## Y5C [R-3m], neutral Y vacancy (site 3 of 3), 24-atom cell
DFT-LDA results
DOS near E_F (about ±0.4 eV): 1.334 states/eV per atom

## Ti-Co-Sn compound Ti4CoSn [P4/mcc, No. 124], (101)-oriented surface, 8.0 Å thick film
mTASK results
work function: 3.33 eV

## Mg-Pd-Al compound Mg2Pd5Al [Pbam, No. 55], Pb substitutional on Mg (PbMg), 1 out of 8
HSE results
substitution energy E_sub: 1.39 eV

## V4Mo3Co [P4/mmm], W substituting for Mo (8-fold site), 1 in 12
N12 results
remark: doubtful: it includes the strain energy of another functional's geometry
substitution energy E_sub: 0.10 eV

## ScHf4Rh5 [P4/mmm]
PET-MAD-S 1.6 (machine-learned potential) results
remark: without LO-TO splitting
highest Γ-point phonon frequency: 242 cm⁻¹

## lutetium oxybromide (LuOBr) [R-3m, No. 166], 2D slab, 2-layer
HSE06+D3 results
average nearest-neighbor distance: 2.451 Å
height difference Δz between the highest and lowest atoms: 16.61 Å
mean layer spacing: 10.02 Å

## Sn5S8Se2 [P-3m1], Bi substituting for Sn (site 1 of 3), 1 in 15
rVV10 results
substitution energy E_sub: 0.99 eV

## Ba-Sr-Au compound Ba2SrAu6 [P6/mmm, No. 191], (10-10)-oriented surface, 7.1 Å thick film
PET-OMAD-S (machine-learned potential) results
surface formation energy: 0.72 J/m2